Simulation summary

r2SCAN meta-GGA gives Cs2WO4(001) surface (Pnma, no. 62) a γ_surf of 0.2 J m⁻². r2SCAN meta-GGA gives Zr2N(105) surface (I41/amd, no. 141) a γ_surf of 2.2 J m⁻². r2SCAN meta-GGA gives WFeAl2Si2(001) surface (F222, no. 22) (NSP calculation) (remark: may be polar) a γ_surf of 1.9 J m⁻². r2SCAN meta-GGA predicts that Ba3Sr9Bi4I4Br8(10-1) surface (C2/m, no. 12) has a γ_surf of 0.2 J m⁻². r2SCAN meta-GGA gives NiPtBe2(331) surface (Fm-3m, no. 225) (NSP calculation) a γ_surf of 2.3 J m⁻². r2SCAN+rVV10 gives BaCuN(11-1) surface (C2/c, no. 15) a γ_surf of 1.0 J m⁻². r2SCAN meta-GGA gives Sr16PdSn7O32(001) surface (P2/m, no. 10) a γ_surf of 2.0 J m⁻². r2SCAN+rVV10 gives the (010) surface of HgCd2Te2Se (Cmc21) a γ_surf of 0.3 J m⁻². r2SCAN+rVV10 gives the (10-11) surface of In7P5Te3 (R3m) (remark: may be polar) a γ_surf of 0.8 J m⁻². r2SCAN meta-GGA gives NiCuGe(0001) surface (P63/mmc, no. 194) (NSP calculation) a γ_surf of 0.9 J m⁻². Experimentally, MgO (Fm-3m) has a mean surface energy of 1 J/m² (298 K). r2SCAN meta-GGA gives MgO(11-20) surface (P63/mmc, no. 194) a γ_surf of 2.3 J m⁻². r2SCAN meta-GGA predicts that orthorhombic NaTaO3(001) surface (Pnma, no. 62) has a γ_surf of 1.3 J m⁻².